Computed values

tetragonal ordered CdSe0.2Te0.8 (#82)
functional: Stillinger-Weber (force field)
remark: without LO-TO splitting
highest optical phonon frequency at Γ: 230 1/cm

trigonal ordered Sn0.125Ge0.25Si0.625 (#156)
functional: PET-OMat-S (machine-learned potential)
remark: without LO-TO splitting
highest optical phonon frequency at Γ: 464 1/cm